Computed values

Ru(cymene)(tmm) adsorbed on Ru(0001) precovered with 7.5 NH per nm², 1.59 nm² cell, cymene: p-cymene, tmm: trimethylenemethane by r2SCAN+rVV10//rev-vdW-DF2 (remark: the same calculation in rev-vdW-DF2 missed its lab check on clean surfaces; the layer has a lower arrangement that the search missed; it binds differently on the clean surface) => ΔE_ads relative to the clean surface (positive = weaker adsorption) 1.09 eV